Formula, Space group, Theory, Colour CIELAB (L*), Colour CIELAB (a*), Colour CIELAB (b*), Colour CIELAB (C*)
Zn11RhLa, "C2/m, #12", r2SCAN, 83, -1, 1, 1